Crystal; Symmetry; Method; Result
SnNbF₆; P4₂/nmc; r2SCAN+rVV10; "mass density 4.92 g/cm³; E_compound − E_competing phases 1 meV per atom; cohesive energy of the solid 4.94 eV/atom"
Nb₃MnC; P4/nmm; r²SCAN; "mass density 7.84 g/cm³; E_compound − E_competing phases 131 meV per atom; cohesive energy of the solid 6.26 eV/atom; D(EF) 0.67 per eV per atom"
Ba₄Mn₂Hf₂O₁₁; P4₂/mmc; HSE; theoretical min. direct gap 2.09 eV
TaPtCu; Imm2; r²SCAN; "shear modulus G 93 GPa; Young's modulus of elasticity 247 GPa"